First-principles data

| Formula | Space group | Functional | Result |
|---|---|---|---|
| Bi5Al3Cl12 | R-3c | r2SCAN+rVV10 | me* 5.60 m_0 |
| Ca1 F6 Mn1 Na2 | R3 | r2SCAN+U shifted to the HSE06 gap | long-wavelength limit of the optical refractive index n∞ 1.40; electronic contribution to the dielectric constant 1.97; RI at 589 nm 1.41; birefringence in the long-wavelength limit 0.003; birefringence at 589 nm 0.003; Abbe number 84 |
| As1 Np2 Se1 | P4/mmm | HSE06 | calculated band gap 0.0 eV |
| Ni8Pd2Cu | P-1 | r2SCAN | mean Bader basin volume V_Bader of Ni 10.8 Å^3; mean Bader basin volume V_Bader of Pd 14.6 Å^3; mean Bader basin volume V_Bader of Cu 10.6 Å^3 |
| Al1 In1 O3 | R-3 | r2SCAN | n-type DOS effective mass 0.31 m_0; effective density of states for electrons at room temperature 4.3e+18 per cm³; energy distance from the lowest conduction band to the next 3.16 eV; hole eff. mass 2.8 m_0; hole DOS effective mass 10 m_0; hole effective density of states (Nv) at room temperature 8.2e+20 per cm³ |
| BiCd4O(BO3)3 | Cm | r2SCAN | Bi 6s PDOS per atom integrated over occupied states 1.8; DOS-weighted average of E − E_VBM over occupied Bi 6s states -8.28 eV; Bi 6p PDOS per atom integrated over occupied states 1.2; DOS-weighted average of E − E_VBM over occupied Bi 6p states -4.18 eV; Cd 4d PDOS per atom integrated over occupied states 9.9; DOS-weighted average of E − E_VBM over occupied Cd 4d states -6.83 eV |
| Fr2 I1 Na1 | P4/mmm | r2SCAN+rVV10 | plasma energy ħω_p 1.94 eV; RMS Fermi velocity 5.03 ×10⁵ m/s; λ × ρ0 69.0 ×10⁻¹⁶ Ω m²; minimum plasma frequency 1.61 eV; max. plasma freq. 2.09 eV; ρλ product along the best axis 57.8 ×10⁻¹⁶ Ω m² |
| Cd3 P3 Y1 | P6_3/mmc | r2SCAN | minimum Cd–P interatomic distance 2.44 Å; minimum Y–P interatomic distance 2.90 Å |
| As1 Pt4 Sb3 | P-6m2 | r2SCAN | N(EF) 0.47 per eV per atom |
| La5Ni2Pd5 | C2/m | r2SCAN | elastic stiffness constant C11 105 GPa; elastic stiffness constant C12 73.5 GPa; elastic stiffness constant C13 71.5 GPa; elastic stiffness constant C22 100 GPa; elastic stiffness constant C23 61.1 GPa; elastic stiffness constant C33 90.4 GPa |
| Hg1 O2 Rb6 | P-31m | r2SCAN+rVV10 | plasma energy ħω_p 0.99 eV; RMS Fermi velocity 2.16 ×10⁵ m/s; λ × ρ0 113 ×10⁻¹⁶ Ω m²; minimum plasma frequency 0.95 eV; max. plasma freq. 1.02 eV; ρλ product along the best axis 107 ×10⁻¹⁶ Ω m² |
| Ca2 Mn1 O6 Sb1 | P-1 | r2SCAN+U | hole mass 3° off [110] 2.7 m_0 |
| Pd1 Sc1 Zn4 | F-43m | r2SCAN | interband part of Im ε(ω) at a photon energy of 0.5 eV 17; interband part of Im ε(ω) at a photon energy of 0.75 eV 12; interband part of Im ε(ω) at a photon energy of 1 eV 24; interband part of Im ε(ω) at a photon energy of 1.25 eV 33; interband part of Im ε(ω) at a photon energy of 1.5 eV 38; interband part of Im ε(ω) at a photon energy of 2 eV 28 |
| Pd1 Si2 Sr2 | C2/m | r2SCAN | mean net atomic charge of Sr from Bader analysis 1.36 e; mean net atomic charge of Pd from Bader analysis -1.05 e; mean net atomic charge of Si from Bader analysis -0.83 e |
| Cu2 Pd2 Pt3 | C2/m | r2SCAN | real part ε1 of the complex permittivity for 633 nm light -17; imaginary part of the dielectric function at 633 nm 20 |
| Br6 K2 Rb1 Ti1 | P1 | r2SCAN+U+rVV10 | mean net atomic charge of Rb from Bader analysis 0.84 e; mean net atomic charge of K from Bader analysis 0.86 e; mean net atomic charge of Ti from Bader analysis 1.83 e; mean net atomic charge of Br from Bader analysis -0.73 e |